First-principles data

crystal	case	theory	remark	ground-state Si partial charge from intrinsic atomic orbitals [e]
bilayer of a-Al₂O₃ on top of a-SiO₂	Si atom (bonded to 3 O at 1.61 to 1.64 Å and 1 Si at 2.44 Å; 1.4 Å from the defect's centre; 4.3 Å into the amorphous SiO2 from the interface) at an O vacancy (charge 0; 4.8 Å into the amorphous SiO2 from the interface) in a stack	HSE06	one small model of the interface	1.38
m-HfO₂(001)/a-SiO₂ heterostructure	Si atom (bonded to 3 O at 1.62 to 1.64 Å and 1 Si at 2.32 Å; 1.4 Å from the defect's centre; 6.7 Å into the amorphous SiO2 from the other interface) at an O vacancy (charge 0; 6.2 Å into the amorphous SiO2 from the interface) in a stack	HSE06	one small model of the interface	1.37
Si3N4 on the polar faces of GaN	Si atom (bonded to 4 N at 1.69 to 1.81 Å; 1.7 Å from the defect's centre; 3.0 Å into the amorphous Si3N4 from the interface at the N face (000-1) of GaN) at an N vacancy (charge +3; 4.0 Å into the amorphous Si3N4 from the interface at the N face (000-1) of GaN) in a stack	HSE06	one small model of the interface	1.51
SiO₂/GaN system (polar GaN orientations)	Si atom (bonded to 4 O at 1.61 to 1.63 Å; 2.9 Å from the defect's centre; 5.3 Å into the amorphous SiO2 from the interface at the N face (000-1) of GaN) at an O vacancy (charge +2; 2.7 Å into the amorphous SiO2 from the interface at the N face (000-1) of GaN) in a stack	HSE06	one small model of the interface	1.83
SiO2 on 4H-SiC(11-20)	Si atom (bonded to 2 O at 1.74 to 1.96 Å, 2 C at 1.93 to 1.99 Å and 1 Si at 2.38 Å; 1.7 Å from the defect's centre; 0.5 Å into the 4H-SiC from the interface) at a C vacancy (charge 0; 0.8 Å into the 4H-SiC from the interface) in a stack	HSE06	one small model of the interface; atoms move off their sites	1.02